Simulation summary

[scalar-relativistic Hartree-Fock] neutral V atom interacting with a neutral Kr atom in vacuum, lowest electronic state found, classical scattering by the repulsive part of the potential, by centre-of-mass energy (remark: not checked against measurements): diffusion cross section at 100 eV = 4.25 Å², diffusion cross section at 300 eV = 2.51 Å², diffusion cross section at 1000 eV = 1.27 Å², diffusion cross section at 3000 eV = 0.616 Å²
[scalar-relativistic CCSD(T)] neutral H atom interacting with a neutral W atom in vacuum, lowest electronic state found, classical scattering by the repulsive part of the potential, by centre-of-mass energy (remark: not checked against measurements): diffusion cross section at 100 eV = 1.18 Å²
[scalar-relativistic CCSD(T)] neutral Ti atom interacting with a neutral Cs atom in vacuum, lowest electronic state found, classical scattering by the repulsive part of the potential, by centre-of-mass energy (remark: not checked against measurements; a point of its curve is missing; less sure, as one determinant describes the pair poorly): diffusion cross section at 100 eV = 4.94 Å², diffusion cross section at 300 eV = 2.97 Å², diffusion cross section at 1000 eV = 1.50 Å², diffusion cross section at 3000 eV = 0.767 Å²
[scalar-relativistic LDA] neutral Ag atom interacting with a neutral Pb atom in vacuum, lowest electronic state found, classical scattering by the repulsive part of the potential, by centre-of-mass energy (remark: not checked against measurements): diffusion cross section at 100 eV = 5.75 Å², diffusion cross section at 300 eV = 3.81 Å², diffusion cross section at 1000 eV = 2.20 Å², diffusion cross section at 3000 eV = 1.24 Å²
[scalar-relativistic ωB97M-V] neutral V atom interacting with a neutral Se atom in vacuum, lowest electronic state found, classical scattering by the repulsive part of the potential, by centre-of-mass energy (remark: not checked against measurements): diffusion cross section at 100 eV = 3.86 Å², diffusion cross section at 300 eV = 2.36 Å², diffusion cross section at 1000 eV = 1.19 Å², diffusion cross section at 3000 eV = 0.593 Å²
[scalar-relativistic LDA] neutral Te atom interacting with a neutral Lu atom in vacuum, lowest electronic state found, classical scattering by the repulsive part of the potential, by centre-of-mass energy (remark: not checked against measurements): diffusion cross section at 100 eV = 5.60 Å², diffusion cross section at 300 eV = 3.59 Å², diffusion cross section at 1000 eV = 2.04 Å², diffusion cross section at 3000 eV = 1.15 Å²
[scalar-relativistic r2SCAN] neutral Kr atom interacting with a neutral Lu atom in vacuum, lowest electronic state found, classical scattering by the repulsive part of the potential, by centre-of-mass energy (remark: not checked against measurements): diffusion cross section at 100 eV = 5.10 Å², diffusion cross section at 300 eV = 3.17 Å², diffusion cross section at 1000 eV = 1.75 Å², diffusion cross section at 3000 eV = 0.977 Å²
[scalar-relativistic ωB97M-V] neutral Re atom interacting with a neutral Pb atom in vacuum, lowest electronic state found, classical scattering by the repulsive part of the potential, by centre-of-mass energy (remark: not checked against measurements): diffusion cross section at 100 eV = 6.05 Å², diffusion cross section at 300 eV = 3.95 Å², diffusion cross section at 1000 eV = 2.32 Å², diffusion cross section at 3000 eV = 1.35 Å²
[scalar-relativistic r2SCAN] neutral Mo atom interacting with a neutral Re atom in vacuum, lowest electronic state found, classical scattering by the repulsive part of the potential, by centre-of-mass energy (remark: not checked against measurements): diffusion cross section at 100 eV = 4.67 Å², diffusion cross section at 300 eV = 3.21 Å², diffusion cross section at 1000 eV = 1.93 Å², diffusion cross section at 3000 eV = 1.08 Å²
[scalar-relativistic CCSD(T)] neutral Si atom interacting with a neutral Rh atom in vacuum, lowest electronic state found, classical scattering by the repulsive part of the potential, by centre-of-mass energy (remark: not checked against measurements): diffusion cross section at 100 eV = 3.58 Å², diffusion cross section at 300 eV = 2.25 Å², diffusion cross section at 1000 eV = 1.13 Å², diffusion cross section at 3000 eV = 0.546 Å²
[scalar-relativistic Hartree-Fock] an isolated pair of neutral S and Ti atoms, lowest electronic state found, classical scattering by the repulsive part of the potential, by centre-of-mass energy (remark: not checked against measurements): diffusion cross section at 100 eV = 3.31 Å², diffusion cross section at 300 eV = 1.93 Å², diffusion cross section at 1000 eV = 0.890 Å², diffusion cross section at 3000 eV = 0.392 Å²
[scalar-relativistic ωB97M-V] an isolated pair of neutral Al and Ge atoms, lowest electronic state found, classical scattering by the repulsive part of the potential, by centre-of-mass energy (remark: not checked against measurements): diffusion cross section at 100 eV = 3.10 Å², diffusion cross section at 300 eV = 1.80 Å², diffusion cross section at 1000 eV = 0.905 Å², diffusion cross section at 3000 eV = 0.416 Å²
[scalar-relativistic LDA] neutral P atom interacting with a neutral Pd atom in vacuum, lowest electronic state found, classical scattering by the repulsive part of the potential, by centre-of-mass energy (remark: not checked against measurements): diffusion cross section at 100 eV = 3.58 Å², diffusion cross section at 300 eV = 2.29 Å², diffusion cross section at 1000 eV = 1.18 Å², diffusion cross section at 3000 eV = 0.573 Å²
[scalar-relativistic ωB97M-V] neutral Mn atom interacting with a neutral Sb atom in vacuum, lowest electronic state found, classical scattering by the repulsive part of the potential, by centre-of-mass energy (remark: not checked against measurements): diffusion cross section at 100 eV = 4.57 Å², diffusion cross section at 300 eV = 2.82 Å², diffusion cross section at 1000 eV = 1.47 Å², diffusion cross section at 3000 eV = 0.777 Å²
[scalar-relativistic ωB97M-V] neutral S atom interacting with a neutral Mo atom in vacuum, lowest electronic state found, classical scattering by the repulsive part of the potential, by centre-of-mass energy (remark: not checked against measurements): diffusion cross section at 100 eV = 3.82 Å², diffusion cross section at 300 eV = 2.36 Å², diffusion cross section at 1000 eV = 1.18 Å², diffusion cross section at 3000 eV = 0.568 Å²
[scalar-relativistic PBE0] neutral Na atom interacting with a neutral Re atom in vacuum, lowest electronic state found, classical scattering by the repulsive part of the potential, by centre-of-mass energy (remark: not checked against measurements): diffusion cross section at 100 eV = 3.63 Å², diffusion cross section at 300 eV = 2.14 Å², diffusion cross section at 1000 eV = 1.10 Å², diffusion cross section at 3000 eV = 0.553 Å²
[scalar-relativistic LDA] neutral Ti atom interacting with a neutral Cu atom in vacuum, lowest electronic state found, classical scattering by the repulsive part of the potential, by centre-of-mass energy (remark: not checked against measurements): diffusion cross section at 100 eV = 3.14 Å², diffusion cross section at 300 eV = 1.92 Å², diffusion cross section at 1000 eV = 1.02 Å², diffusion cross section at 3000 eV = 0.530 Å²
[scalar-relativistic CCSD(T)] neutral Be atom interacting with a neutral Ir atom in vacuum, lowest electronic state found, classical scattering by the repulsive part of the potential, by centre-of-mass energy (remark: not checked against measurements): diffusion cross section at 100 eV = 2.35 Å², diffusion cross section at 300 eV = 1.34 Å², diffusion cross section at 1000 eV = 0.635 Å², diffusion cross section at 3000 eV = 0.282 Å²
[scalar-relativistic CCSD(T)] neutral Cl atom interacting with a neutral Ti atom in vacuum, lowest electronic state found, classical scattering by the repulsive part of the potential, by centre-of-mass energy (remark: not checked against measurements; less sure, as one determinant describes the pair poorly): diffusion cross section at 100 eV = 3.30 Å², diffusion cross section at 300 eV = 1.94 Å², diffusion cross section at 1000 eV = 0.917 Å², diffusion cross section at 3000 eV = 0.406 Å²
[scalar-relativistic PBE0] neutral Al atom interacting with a neutral Cl atom in vacuum, lowest electronic state found, classical scattering by the repulsive part of the potential, by centre-of-mass energy (remark: not checked against measurements): diffusion cross section at 100 eV = 3.03 Å², diffusion cross section at 300 eV = 1.58 Å², diffusion cross section at 1000 eV = 0.717 Å², diffusion cross section at 3000 eV = 0.293 Å²
[scalar-relativistic CCSD(T)] neutral K atom interacting with a neutral Mn atom in vacuum, lowest electronic state found, classical scattering by the repulsive part of the potential, by centre-of-mass energy (remark: not checked against measurements; less sure, as one determinant describes the pair poorly): diffusion cross section at 100 eV = 3.20 Å², diffusion cross section at 300 eV = 1.83 Å², diffusion cross section at 1000 eV = 0.961 Å², diffusion cross section at 3000 eV = 0.454 Å²
[scalar-relativistic r2SCAN] neutral Mg atom interacting with a neutral Ca atom in vacuum, lowest electronic state found, classical scattering by the repulsive part of the potential, by centre-of-mass energy (remark: not checked against measurements): diffusion cross section at 100 eV = 3.23 Å², diffusion cross section at 300 eV = 1.62 Å², diffusion cross section at 1000 eV = 0.722 Å², diffusion cross section at 3000 eV = 0.305 Å²
[scalar-relativistic PBE0] neutral Zr atom interacting with a neutral Te atom in vacuum, lowest electronic state found, classical scattering by the repulsive part of the potential, by centre-of-mass energy (remark: not checked against measurements): diffusion cross section at 100 eV = 5.62 Å², diffusion cross section at 300 eV = 3.47 Å², diffusion cross section at 1000 eV = 1.89 Å², diffusion cross section at 3000 eV = 1.01 Å²
[scalar-relativistic Hartree-Fock] neutral Ne atom interacting with a neutral Ba atom in vacuum, lowest electronic state found, classical scattering by the repulsive part of the potential, by centre-of-mass energy (remark: not checked against measurements): diffusion cross section at 100 eV = 3.64 Å², diffusion cross section at 300 eV = 2.16 Å², diffusion cross section at 1000 eV = 1.08 Å²
[scalar-relativistic PBE0] neutral Rh atom interacting with a neutral Cs atom in vacuum, lowest electronic state found, classical scattering by the repulsive part of the potential, by centre-of-mass energy (remark: not checked against measurements): diffusion cross section at 100 eV = 5.26 Å², diffusion cross section at 300 eV = 3.51 Å², diffusion cross section at 1000 eV = 2.01 Å², diffusion cross section at 3000 eV = 1.09 Å²
[scalar-relativistic Hartree-Fock] neutral Mn atom interacting with a neutral Ag atom in vacuum, lowest electronic state found, classical scattering by the repulsive part of the potential, by centre-of-mass energy (remark: not checked against measurements): diffusion cross section at 100 eV = 4.30 Å², diffusion cross section at 300 eV = 2.55 Å², diffusion cross section at 1000 eV = 1.39 Å², diffusion cross section at 3000 eV = 0.745 Å²
[scalar-relativistic MP2] neutral Ar atom interacting with a neutral Xe atom in vacuum, lowest electronic state found, classical scattering by the repulsive part of the potential, by centre-of-mass energy (remark: the same calculation in r2SCAN missed its lab check on noble gases' repulsion below 80 eV): diffusion cross section at 100 eV = 5.26 Å², diffusion cross section at 300 eV = 3.00 Å², diffusion cross section at 1000 eV = 1.45 Å², diffusion cross section at 3000 eV = 0.701 Å²
[scalar-relativistic CCSD(T)] neutral Na atom interacting with a neutral V atom in vacuum, lowest electronic state found, classical scattering by the repulsive part of the potential, by centre-of-mass energy (remark: not checked against measurements; less sure, as one determinant describes the pair poorly): diffusion cross section at 100 eV = 2.86 Å², diffusion cross section at 300 eV = 1.49 Å², diffusion cross section at 1000 eV = 0.689 Å², diffusion cross section at 3000 eV = 0.306 Å²
[scalar-relativistic MP2] neutral Ag atom interacting with a neutral Pt atom in vacuum, lowest electronic state found, classical scattering by the repulsive part of the potential, by centre-of-mass energy (remark: not checked against measurements): diffusion cross section at 100 eV = 5.42 Å², diffusion cross section at 300 eV = 3.57 Å²
[scalar-relativistic Hartree-Fock] an isolated pair of neutral Li and Ar atoms, lowest electronic state found, classical scattering by the repulsive part of the potential, by centre-of-mass energy (remark: not checked against measurements): diffusion cross section at 100 eV = 1.71 Å², diffusion cross section at 300 eV = 0.742 Å², diffusion cross section at 1000 eV = 0.275 Å², diffusion cross section at 3000 eV = 0.0873 Å²
[scalar-relativistic CCSD(T)] an isolated pair of neutral In and Sn atoms, lowest electronic state found, classical scattering by the repulsive part of the potential, by centre-of-mass energy (remark: not checked against measurements; less sure, as one determinant describes the pair poorly): diffusion cross section at 300 eV = 3.59 Å²
[scalar-relativistic r2SCAN] neutral Br atom interacting with a neutral Bi atom in vacuum, lowest electronic state found, classical scattering by the repulsive part of the potential, by centre-of-mass energy (remark: not checked against measurements): diffusion cross section at 100 eV = 5.51 Å², diffusion cross section at 300 eV = 3.50 Å², diffusion cross section at 1000 eV = 1.98 Å², diffusion cross section at 3000 eV = 1.08 Å²